| compound | symmetry | system | method | remark | result |
|---|---|---|---|---|---|
| Pb2ZrTiO6 | R3m | Rh on Ti's site, in the growth that favours it most, with chemical potentials relative to the elements of -0.62 eV for Rh and -7.84 eV for Ti | r²SCAN with HSE06 band edges | not checked against measurements | formation energy at the VBM for charge state +2 -0.79 eV; formation energy at the VBM for charge state +1 -0.16 eV; formation energy at the VBM for charge state 0 0.78 eV; formation energy at the VBM for charge state -1 2.03 eV; formation energy at the VBM for charge state -3 8.90 eV; defect formation enthalpy with the Fermi energy at midgap 0.09 eV |
| Al7BN8 | Cm | Au-on-Al substitution, an ordered alloy, on the 4b site with 4 N neighbours at a mean 1.90 Å, with the pure elements as reservoirs | hybrid DFT (HSE06) | not checked against measurements | formation energy at the VBM for charge state -2 12.22 eV |
| Al2SbAs | P-4m2 | Fe-on-Al substitution, an ordered alloy, in the growth that favours it most, with chemical potentials relative to the elements of -0.1 eV for Fe and -0.48 eV for Al | r²SCAN+rVV10 with HSE06 band edges | not checked against measurements | formation energy at the VBM for charge state 0 1.47 eV; formation energy at the VBM for charge state -1 2.34 eV; formation energy at the VBM for charge state -2 4.26 eV; defect formation enthalpy with the Fermi energy at midgap 1.47 eV |
| alpha-Ga2O3 | R-3c | Rh on Ga's site, in the growth that favours it most, with chemical potentials relative to the elements of 0 eV for Rh and -2.83 eV for Ga | r²SCAN with HSE06 band edges | a lower state may be missing; the defect may not keep this charge in a larger cell; an unsure finite-size correction; not checked against measurements | formation energy at the VBM for charge state +4 -2.68 eV |
| indium antimonide | - | K interstitial defect, in the growth that favours it most, with chemical potentials relative to the elements of -1.1 eV for K | r²SCAN+rVV10 with HSE06 band edges | an unsure finite-size correction; a lower state may be missing; not checked against measurements | formation energy at the VBM for charge state +1 0.75 eV; defect formation enthalpy with the Fermi energy at midgap 0.93 eV |
| zinc-blende cadmium sulfide | F-43m | Ir-on-Cd substitution, in the growth that favours it most, with chemical potentials relative to the elements of 0 eV for Ir and -0.73 eV for Cd | r²SCAN with HSE06 band edges | not checked against measurements | formation energy at the VBM for charge state +2 0.93 eV; formation energy at the VBM for charge state +1 1.55 eV; formation energy at the VBM for charge state 0 2.67 eV; formation energy at the VBM for charge state -1 5.07 eV; defect formation enthalpy with the Fermi energy at midgap 2.60 eV |
| zinc-blende aluminum phosphide | F-43m | Pt-on-Al substitution, in the growth that favours it most, with chemical potentials relative to the elements of -1.29 eV for Pt and -0.95 eV for Al | r²SCAN with HSE06 band edges | an unsure finite-size correction; not checked against measurements | formation energy at the VBM for charge state -3 9.49 eV |
| tetragonal magnesium fluoride | - | Se-on-F substitution, with the pure elements as reservoirs | hybrid DFT (HSE06) | an unsure finite-size correction; not checked against measurements | formation energy at the VBM for charge state +5 -3.20 eV |
| orthorhombic germanium selenide | - | Sb-on-Ge substitution, with the pure elements as reservoirs | hybrid DFT (HSE06) | not checked against measurements | formation energy at the VBM for charge state +1 -0.26 eV |
| Mg3CdTe4 | P-43m | Sn-on-Cd substitution, an ordered alloy, in the growth that favours it most, with chemical potentials relative to the elements of 0 eV for Sn and -0.47 eV for Cd | r²SCAN+rVV10 with HSE06 band edges | not checked against measurements | formation energy at the VBM for charge state +2 -1.02 eV; formation energy at the VBM for charge state +1 -0.24 eV; formation energy at the VBM for charge state 0 1.05 eV; formation energy at the VBM for charge state -1 3.94 eV; formation energy at the VBM for charge state -2 7.21 eV; defect formation enthalpy with the Fermi energy at midgap 1.05 eV |
| Ga3AlP4 | P-43m | La-on-Ga substitution, an ordered alloy, in the growth that favours it most, with chemical potentials relative to the elements of -2.62 eV for La and -0.05 eV for Ga | r²SCAN with HSE06 band edges | not converged with the cell's size; not checked against measurements | formation energy at the VBM for charge state +1 2.89 eV; formation energy at the VBM for charge state 0 2.93 eV; formation energy at the VBM for charge state -2 8.28 eV; defect formation enthalpy with the Fermi energy at midgap 2.93 eV |
| rhombohedral barium titanate | - | Nb-on-Ti substitution, in the growth that favours it most, with chemical potentials relative to the elements of 0 eV for Nb and -1.25 eV for Ti | r²SCAN with HSE06 band edges | not checked against measurements | formation energy at the VBM for charge state +1 -3.29 eV; defect formation enthalpy with the Fermi energy at midgap -1.31 eV |
| Ga7AlAs8 | F-43m | N-on-As substitution, an ordered alloy, on the 16e site with 1 Al + 3 Ga neighbours at a mean 2.45 Å, in the growth that favours it most, with chemical potentials relative to the elements of -2.01 eV for N and 0 eV for As | r²SCAN with HSE06 band edges | not checked against measurements | formation energy at the VBM for charge state 0 3.05 eV; defect formation enthalpy with the Fermi energy at midgap 3.05 eV |
| zircon-type ZrSiO4 | - | Li-on-Si substitution, in the growth that favours it most, with chemical potentials relative to the elements of -3 eV for Li and -7.11 eV for Si | r²SCAN with HSE06 band edges + a polaron self-interaction correction | not checked against measurements | formation energy at the VBM for charge state -2 9.53 eV |
| quartz (silica) | P3_221 | Na-on-Si substitution, with the pure elements as reservoirs | hybrid DFT (HSE06) | not checked against measurements | formation energy at the VBM for charge state 0 11.58 eV |
| monoclinic arsenic triselenide | - | Ir-on-As substitution, on the 4e site with 3 Se neighbours at a mean 2.43 Å, in the growth that favours it most, with chemical potentials relative to the elements of -1.54 eV for Ir and -0.34 eV for As | r²SCAN+rVV10 with HSE06 band edges | a lower state may be missing; an unsure finite-size correction; not checked against measurements | formation energy at the VBM for charge state +4 2.92 eV |